Simulation summary

Q: What does HSE06+BSE give for monoclinic SrGa4O7 (C2/c) (+1.5% uniaxial strain along [010])?
A: The refractive index at 589 nm with excitons is 1.835.

Q: What does HSE06+BSE give for tetragonal HfPbO4 (I-4m2) (on the lattice of HfSnO4)?
A: The refractive index at 589 nm with excitons is 2.244.

Task: estimate the G0W0+BSE result for perovskite LaYO3 (-2.4% biaxial strain in the (001) plane).
Answer: refractive index at 589 nm with excitons 2.025

Task: estimate the G0W0+BSE result for RbK2NaBr4 (P2/m).
Answer: refractive index at 589 nm with excitons 1.678

Q: What does HSE06+BSE give for K2NaInI4 (P2/m) (+1.5% uniaxial strain along [010])?
A: The refractive index at 589 nm with excitons is 2.320.

Task: estimate the G0W0+BSE result for tetragonal LiAlS2 (I-42d).
Answer: refractive index at 589 nm with excitons 2.115

Q: What does HSE06+BSE give for NaInAs2O7 (C2)?
A: The refractive index at 589 nm with excitons is 1.874.

Task: estimate the HSE06+BSE result for Mg2SiO4 (Fd-3m) (+2% biaxial strain in the (110) plane).
Answer: refractive index at 589 nm with excitons 1.752
In the lab, unstrained Mg2SiO4 (olivine) shows a refractive index of 1.651 (at 589 nm, mean index).